{"compound": "trigonally bonded (sp²) a-BN", "system": "one N2 molecule, at one cell's bottleneck, in a ring of 8 B and 8 N atoms, centred 2.1 Å from the nearest atom of the undisturbed glass, closest contact N to B 1.97 Å", "method": "r2SCAN+rVV10", "remark": "not checked against measurements; the glass is a bond-switching model; for the intact gas, which may also react with the glass", "barrier to permeation (highest point of the easiest path through the glass, relative to the free gas) [eV]": 1.60, "barrier to diffusion (highest point of the easiest path through the glass, relative to the lowest site) [eV]": 1.56, "zero-point correction to the barrier to permeation [eV]": 0.06}
{"compound": "vacancy of W beside an adatom of H in free-standing monolayer 2H-WS2", "method": "HSE06", "remark": "such sites, shapes and spins missed their lab check", "net spin moment (charge +1) [μB]": 0.0, "distance from the H atom to its nearest neighbour, S (charge +1) [Å]": 1.35, "height of the H atom above the sheet's outer atomic plane (charge +1) [Å]": 1.13, "Bader charge of the H atom (charge +1) [e]": 0.03, "net spin moment (charge 0) [μB]": 1, "distance from the H atom to its nearest neighbour, S (charge 0) [Å]": 1.35}
{"compound": "gas-phase ion-pair formation e⁻ + V(O)Me3 → V(O)Me2⁻ + CH3⁺ + e⁻", "method": "B2GP-PLYP-D3(BJ)//ωB97X-D3(BJ)", "remark": "not checked against measurements", "thermochemical threshold energy at 0 K [eV]": 11.15}
{"compound": "clean TiN(100)", "system": "reaction InCp → In* + C5H5* (InCp = (cyclopentadienyl)indium), 1.16 nm² cell", "method": "r2SCAN+rVV10", "remark": "not checked against measurements", "reaction energy (from the separated reactants to the adsorbed products) [eV]": -1.28}
{"compound": "amorphous InGaZnO4 generated with a cooling rate of 270 K/ps", "system": "In atom (with a share of the trapped electrons; neighbours O at 2.10, 2.14, 2.27, 2.28 and 2.35 Å; nearest metal Ga at 3.02 Å; 2.06 Å from the defect) at an O vacancy (charge 0; the missing O was bonded to 2 In and 1 Ga; nearest metals In at 1.7 Å, In at 2.1 Å, Ga at 2.4 Å, Ga at 3.1 Å and Ga at 3.4 Å)", "method": "r2SCAN", "remark": "such values missed their lab check, which had only other elements; a learned potential made the glass; the structure isn't a minimum in HSE06; the sign means little, as η is near 1", "quadrupole coupling C_Q of ¹¹⁵In [MHz]": -227, "field-gradient asymmetry η": 0.87}
{"compound": "neutral N atom interacting with a neutral Re atom in vacuum", "system": "lowest electronic state found, relative to the separate atoms", "method": "scalar-relativistic Hartree-Fock", "remark": "not checked against measurements; lacks spin-orbit coupling, which matters here", "interaction energy (0.8 Å apart) [eV]": 139.0, "interaction energy (0.9 Å apart) [eV]": 78.69, "interaction energy (1 Å apart) [eV]": 44.51, "interaction energy (1.1 Å apart) [eV]": 24.78, "interaction energy (1.2 Å apart) [eV]": 13.29, "interaction energy (1.3 Å apart) [eV]": 6.536}
{"compound": "bare Ir(111)", "system": "Cl atom (bonded to Al, and to Ir of the surface) of intact adsorbed AlMe2Cl, coverage 0.98 per nm²", "method": "r2SCAN on r2SCAN+rVV10 geometries", "remark": "partly dissociated, with a bond stretched by over 18%", "Bader charge of Cl (ground state) [e]": -0.65, "Bader charge of Cl (with the core hole, counting its charge) [e]": -0.07, "adsorbate's gain of Bader electrons with the core hole (which overstates the charge transfer)": 0.51}
{"compound": "amorphous In-Ga-Zn oxide (In:Ga:Zn = 2:2:1)", "system": "O atom (neighbours Ga at 1.86 Å (which has 4 O), Zn at 2.01 Å (4 O), In at 2.11 Å (6 O)), defect-free, quenched sample 2", "method": "r2SCAN ΔSCF", "remark": "not checked against measurements; a learned potential made the glass", "core-level O 1s binding-energy shift (relative to its element's mean in the defect-free film) [eV]": -0.30}
{"compound": "amorphous SiO2 with 4.1 OH per nm²", "system": "reaction [CHO2]* + Ru(tmm)(CO)3 → [CHO2]Ru(tmm)(CO)2* + CO (Ru(tmm)(CO)3 = tricarbonyl(trimethylenemethane)ruthenium) at a full inhibitor layer of HCOOH (bound by HCOOH + OH* → CHO2* + H2O; 4.1 per nm²), less one molecule per cell,, 1.45 nm² cell", "method": "optB88-vdW//r2SCAN+rVV10", "remark": "not checked against measurements; an unconfirmed saddle; one patch of a glass that a learned potential made; the slab has a lower form", "transition-state energy (relative to the separated reactants) [eV]": 0.90, "activation barrier (from the adsorbed state) [eV]": 1.64}
{"compound": "the bcc W(110) / Al-terminated θ-CuAl2(110) junction", "system": "listed from the bottom up, matched at 11:4 surface cells, strained by up to 2.3%, each crystal's close-packed rows turned from the last one's by 13°", "method": "LAK + Landauer transport", "remark": "the same calculation in r2SCAN missed its lab check on sharp joins of pure metals; an idealized interface; may not be converged; a lower structure may exist", "specific resistance [fΩ m²]": 3.20, "mean electron reflection probability (incident from the lower W) [%]": 67.7, "mean electron reflection probability (incident from the upper CuAl2) [%]": 74.1, "Landauer conductance per area [×10¹⁵ S/m²]": 0.2219}
{"compound": "Hf0.5Zr0.5O2:Ga (Pca2₁, 6.25% cation-site substitution, 1.56% of O sites vacant for charge balance)", "system": "clamped to the polar phase's (111) plane at +3% biaxial strain, in its own lowest orientation, one quasi-random Hf15Zr15Ga2O63 cell", "method": "PBEsol", "remark": "not checked against measurements; the best-oriented polar phase is strongly distorted", "shortest edge of the pseudocubic cell [Å]": 5.085, "middle edge of the pseudocubic cell [Å]": 5.126, "longest edge of the pseudocubic cell [Å]": 5.239}
{"compound": "pseudomorphic Zn overlayer on Hf(0001)", "system": "3 monolayers", "method": "r2SCAN+rVV10", "remark": "the slab's magnetism may be an artefact", "work function [eV]": 3.79, "shortest distance from the first layer to substrate Hf [Å]": 2.88, "magnitude of the top layer's Hirshfeld spin moment per atom [μB]": 0.00}
{"compound": "Si-N cleavage reaction in silicon nitride wet etching by aqueous HF2⁻ (model cluster SiF3-N(SiH3)2)", "system": "3 further explicit waters, etchant at 1 mol/L, associative path", "method": "ωB97M-V/SMD//B3LYP-D4", "remark": "this method missed its lab check", "Gibbs energy of the reactant complex relative to the separated reactants (25 °C) [kJ/mol]": 25.5, "Gibbs energy of the first intermediate relative to the separated reactants (adduct, 25 °C) [kJ/mol]": -25.1, "Gibbs energy of the second transition state relative to the separated reactants (Si-F forms and H transfer, 25 °C) [kJ/mol]": 1.8, "Gibbs energy of the second intermediate relative to the separated reactants (adduct, 25 °C) [kJ/mol]": -13.6, "Gibbs energy of the third transition state relative to the separated reactants (2 H transfers, 25 °C) [kJ/mol]": -5.1, "Gibbs energy of the third intermediate relative to the separated reactants (adduct, 25 °C) [kJ/mol]": -71.1}
{"compound": "MoOCl3 adsorbed on Si-terminated hexagonal MoSi2(10-11)", "method": "rev-vdW-DF2", "remark": "some starts fell apart, so it may be short-lived", "shortest bond from adsorbate Mo to surface Si [Å]": 2.44, "shortest bond from adsorbate Mo to surface Mo [Å]": 2.68, "shortest bond from adsorbate Cl to surface Si [Å]": 2.21, "shortest bond from adsorbate O to surface Si [Å]": 1.72, "shortest bond from adsorbate O to surface Mo [Å]": 2.12, "longest Mo-Cl bond length within the adsorbate [Å]": 2.60}
{"compound": "the aqueous oxidation of the Si-Si bond of SiH(GeH3)(SiH3)-SiH3 (a cluster model of SiGe) by peracetic acid", "system": "3 further explicit waters, etchant at 1 mol/L, one-step oxidation", "method": "r2SCAN-D4/SMD//B3LYP-D4", "remark": "this method missed its lab check", "Gibbs energy barrier at 25 °C (largest rise from the reactants or any minimum reached first) [kJ/mol]": 73.5, "log10 of the Eyring rate per bond in s⁻¹ (25 °C, 1 mol/L of etchant)": -0.1}
{"compound": "cubic zinc-blende GaN with 16.7% of the cations substituted by Zn and 16.7% by Ti", "system": "stress-free, one quasi-random Ga32Zn8Ti8N48 cell", "method": "HSE06 on r2SCAN+rVV10 geometries", "remark": "not checked against measurements", "energy relative to the wurtzite phase [meV per formula unit]": 6.6}
{"compound": "LaBr(NH2)⁺ + Br + 2e⁻ channel in electron ionization of gaseous LaBr2(NH2)", "method": "PBE0-D3(BJ)//ωB97X-D3(BJ)", "remark": "not checked against measurements", "thermochemical threshold energy at 0 K [eV]": 10.09}
{"compound": "single-layer BN stacked on polar single-layer Al2Se3 with the α-In2Se3 structure", "system": "√7×√7 on √3×√3 cells, rotated by 11°, the polar layer strained to fit, the polar layer's dipole towards BN, which lies on its fourfold side", "method": "optB86b-vdW", "remark": "not checked against measurements", "valence band offset (BN's edge minus the polar layer's) [eV]": -1.088, "valence band edge of BN relative to the vacuum below the polar layer [eV]": -7.826}
{"compound": "uncovered (111) face of CoSi2 with a terminal silicon–cobalt–silicon trilayer", "system": "surface Si atom (bonded to 3 Co and Si, and to N of the adsorbate; 0.3 Å above the adsorbate-free surface's top heavy atom; one of 2 alike) beside reacted Ta(NMe2)5 (split into C8H24N4Ta (on Co and Si) and C2H6N (on Si)), coverage 0.91 per nm²", "method": "PBEsol ΔSCF on r2SCAN+rVV10 geometries", "remark": "its lab check passed, but had no case like this; other products may be lower", "core-level Si 2p3/2 binding energy (from the Fermi level, calibrated to one measured line) [eV]": 99.63, "core-level Si 2p3/2 binding-energy shift (relative to the substrate's own line) [eV]": 0.05}
{"compound": "rutile stannic oxide", "system": "substitutional zinc impurity at the tin site (ZnSn), charge -2", "method": "r2SCAN", "Bader charge of O (mean over 6 atoms 2.1 Å from the defect's centre) [e]": -1.28, "Bader charge of Sn (mean over 2 atoms 3.1 Å from the defect's centre) [e]": 2.57, "Bader charge of O (mean over 4 atoms 3.6 Å from the defect's centre) [e]": -1.30, "Bader charge of Sn (mean over 3 atoms 3.7 Å from the defect's centre) [e]": 2.57}
{"compound": "clean NiAl(110)", "system": "Ru atom (in a molecule with no bond to the surface; bonded to 10 C) of intact adsorbed Ru(EtCp)2, coverage 1.08 per nm²", "method": "r2SCAN ΔSCF on r2SCAN+rVV10 geometries", "remark": "its lab check passed, but had no case like this; its calibration, in a metal, may not carry over; the hole is probably overscreened in this small cell; a charge-transfer final state, so the main line may lie higher; less sure for a transition metal in a compound", "core-level Ru 3d5/2 binding energy (from the Fermi level, calibrated to one measured line) [eV]": 280.16}
{"compound": "N vacancy near the interface of Si3N4 on polar Al0.25Ga0.75N surfaces", "system": "1.2 Å into the amorphous Si3N4 from interface 1, the metal face, (0001), of Al0.25Ga0.75N against Si3N4, total charge +2, reaction: H in the N vacancy → the vacancy + H on a nearby anion", "method": "r2SCAN + harmonic transition-state theory", "remark": "one path at one site in one model; a higher saddle may be missing; more than one step, with one saddle converged; the products have a lower arrangement; only H's modes are counted, with one too many at the saddle; no tunnelling; not checked against measurements", "kinetic isotope effect on the reverse rate, hydrogen over deuterium (at 125 °C)": 1.2, "kinetic isotope effect on the reverse rate, hydrogen over deuterium (at 400 °C)": 1.1}
{"compound": "reaction Mo(CH2CHCH2)Cp(CO)2* → Mo(CH2CHCH2)Cp(CO)* + CO* on Mo(110) precovered with 1.1 (Cp) per nm²", "system": "1.75 nm² cell", "method": "harmonic transition-state theory on optB88-vdW//rev-vdW-DF2", "remark": "the same calculation in rev-vdW-DF2 missed its lab check on clean surfaces' barriers; it may split as it lands; may be too fast, as any rise to the separated fragments isn't counted", "log10 of the forward rate constant in s⁻¹ (200 °C)": 9.4, "log10 of the forward rate constant in s⁻¹ (300 °C)": 10.0, "log10 of the forward rate constant in s⁻¹ (400 °C)": 10.4}
{"compound": "beta-Ga2O3", "space_group": "C2/m", "system": "interstitial As, in the lowest form on its migration path", "method": "PBEsol", "remark": "a rival form or path lies close; not checked against measurements", "relaxation volume (charge +3, Fermi level at the valence band top) [Å³]": 20.6, "relaxation volume (charge +3, Fermi level at the conduction band bottom) [Å³]": 42.6}